When Sn2AgMgSr (I-4m2) is calculated with DFT-r2SCAN, the D(E) averaged from about 0.2 eV below to about 0.2 eV above EF is 0.214 states/eV per atom, the direction-averaged ωp is 4.146 eV, the ħω_p,ab is 4.452 eV, the free-carrier plasma energy in the c direction is 3.454 eV, the ρ0λ averaged over transport directions is 26.05 10⁻¹⁶ Ω m² and the ρλ perpendicular to the c-axis is 23.21 10⁻¹⁶ Ω m².
When Zn2SiO4 (zinc orthosilicate) (I-42d) (at 3 GPa) is calculated with DFT-HSE06, the theoretical Eg (direct) is 4.907 eV. As measured, Zn2SiO4 (willemite, R-3) at ambient pressure has a band gap of 5.4 eV.
When BaHOBr (P6_3mc) is calculated with DFT-HSE06, the min. optical phonon freq. at Γ (imag. as negative) is 22.02 cm⁻¹.
When ordered Ba2Zn2Si0.5Ge0.5Pb (Imm2) is calculated with AM05 (remark: doubtful: it includes the strain energy of another functional's geometry), the ΔHf is -0.4 eV per atom.
When CoGaS (Pmn21) is calculated with DFT-PBEsol, the D(E) averaged from about 0.2 eV below to about 0.2 eV above EF is 0.380 states/eV per atom, the G_VRH is 71.27 GPa, the Hill-averaged Young's modulus is 180.2 GPa, the Voigt-Reuss-Hill Poisson ratio ν_VRH is 0.265, the polycrystalline longitudinal sound velocity is 5.881 km/s and the aggregate shear-wave velocity VS is 3.328 km/s.
We ran HSE03 on Si3CSn2 (Imm2) and found that its cell volume per atom is 21 A^3/atom.
We ran DFT-r2SCAN on BaSnO3 (Cmcm) and found that its static k value is 21. Measurements on BaSnO3 (perovskite, Pm-3m) find a static permittivity of 18 (298 K).
We ran PET-MAD-S 1.6 (machine-learned potential) on GaCuGe (P4/nmm) and found that its ΔHf is 0.0 eV per atom.